## monoclinic Ru(NH₃)₄(HSO₃)₂ (#14)
r2SCAN+rVV10 results
number of electrons in occupied 1s states per H atom: 0.4
centre of gravity of the occupied H 1s states with respect to the top of the valence band: -8.06 eV
number of electrons in occupied 3p states per S atom: 1.9
centre of gravity of the occupied S 3p states with respect to the top of the valence band: -7.54 eV